Computed values

Task: estimate the r2SCAN meta-GGA result for Mg2Mn3VS8 (space group C2/m).
Answer: shortest Mn–S bond length 2.36 angstrom, shortest V–S bond length 2.42 angstrom and shortest Mg–S bond length 2.43 angstrom

Q: What does r2SCAN meta-GGA give for FeB (space group Cmcm)?
A: The d_NN(B–B) is 1.78 angstrom and the shortest Fe–B bond length is 2.15 angstrom.

Q: What does r2SCAN meta-GGA give for Cs4Au2O (space group C2/m)?
A: The shortest Cs–O bond length is 2.85 angstrom and the shortest Cs–Au bond length is 3.65 angstrom.

Q: What does r2SCAN meta-GGA give for Ta2InB (space group P63/mmc)?
A: The shortest Ta–B bond length is 2.23 angstrom and the shortest Ta–In bond length is 3.03 angstrom.

Task: estimate the r²SCAN+rVV10 result for TaF5 (space group Cc).
Answer: shortest Ta–F bond length 1.86 angstrom

Q: What does r2SCAN meta-GGA give for Sr3Ag2Sn2 (space group Pbcm)?
A: The shortest Ag–Sn bond length is 2.84 angstrom, the shortest Sr–Ag bond length is 3.25 angstrom and the shortest Sr–Sn bond length is 3.34 angstrom.

Q: What does r²SCAN+rVV10 give for AgXeF9 (space group I4/m)?
A: The shortest Xe–F bond length is 1.85 angstrom and the shortest Ag–F bond length is 1.92 angstrom.

Task: estimate the r²SCAN+rVV10 result for C13H10BrNO2 (space group P-1).
Answer: shortest H–O bond length 1.01 angstrom, shortest H–N bond length 1.02 angstrom, shortest C–H bond length 1.08 angstrom, shortest C–O bond length 1.25 angstrom, shortest C–N bond length 1.37 angstrom and d_NN(C–C) 1.38 angstrom

Task: estimate the r2SCAN meta-GGA result for BaCuGe (space group P-6m2).
Answer: shortest Cu–Ge bond length 2.45 angstrom and shortest Ba–Cu bond length 3.50 angstrom

Task: estimate the r²SCAN+rVV10 result for La4BiAs2 (space group Cmcm).
Answer: shortest La–As bond length 2.95 angstrom and shortest La–Bi bond length 3.26 angstrom

Q: What does r²SCAN+rVV10 give for RaCeS3 (space group Pnma)?
A: The shortest Ce–S bond length is 2.69 angstrom and the shortest Ra–S bond length is 3.26 angstrom.

Task: estimate the r2SCAN meta-GGA result for Co2Zn (space group C2/m).
Answer: d_NN(Co–Co) 2.43 angstrom and shortest Co–Zn bond length 2.51 angstrom

Q: What does r2SCAN meta-GGA give for NiCu (space group C2/m)?
A: The d_NN(Cu–Cu) is 2.44 angstrom and the d_NN(Ni–Ni) is 2.44 angstrom.

Q: What does r2SCAN meta-GGA give for BaSr3Zn2 (space group C2/m)?
A: The d_NN(Zn–Zn) is 2.59 angstrom, the shortest Sr–Zn bond length is 3.28 angstrom and the shortest Ba–Zn bond length is 3.41 angstrom.

Task: estimate the r2SCAN meta-GGA result for SrCo2Al9 (space group P6/mmm).
Answer: shortest Co–Al bond length 2.27 angstrom and shortest Sr–Al bond length 3.52 angstrom

Q: What does r²SCAN+rVV10 give for C14H32Cl8Fe2N4O6 (space group P-1)?
A: The shortest H–Cl bond length is 2.29 angstrom.

Q: What does r2SCAN meta-GGA give for Ni7B3 (space group P63mc)?
A: The shortest Ni–B bond length is 1.98 angstrom.

Q: What does r2SCAN meta-GGA give for La6TaO12 (space group R-3)?
A: The shortest Ta–O bond length is 2.02 angstrom and the shortest La–O bond length is 2.34 angstrom.

Q: What does r2SCAN meta-GGA give for TiNb10 (space group C2/m)?
A: The d_NN(Nb–Nb) is 2.79 angstrom and the shortest Ti–Nb bond length is 2.85 angstrom.

Q: What does r²SCAN+U give for Cs4NaNp3O12 (space group I4/mmm)?
A: The shortest Np–O bond length is 1.85 angstrom, the shortest Na–O bond length is 2.55 angstrom and the shortest Cs–O bond length is 3.13 angstrom.

Task: estimate the r2SCAN meta-GGA result for BaZnSbF7 (space group P21/c).
Answer: shortest Zn–F bond length 1.92 angstrom, shortest Sb–F bond length 2.01 angstrom and shortest Ba–F bond length 2.65 angstrom

Task: estimate the r2SCAN meta-GGA result for Pd2SnSi (space group P21/m).
Answer: shortest Pd–Si bond length 2.42 angstrom and shortest Pd–Sn bond length 2.70 angstrom

Task: estimate the r2SCAN meta-GGA result for Ba3Au4Zn2Al2 (space group P-3m1).
Answer: shortest Au–Al bond length 2.51 angstrom, shortest Au–Zn bond length 2.62 angstrom and shortest Ba–Au bond length 3.41 angstrom

Task: estimate the r²SCAN+rVV10 result for RbCrP2Se3S4 (space group C2).
Answer: shortest P–S bond length 2.01 angstrom, shortest P–Se bond length 2.19 angstrom, shortest Cr–S bond length 2.43 angstrom and shortest Rb–S bond length 3.48 angstrom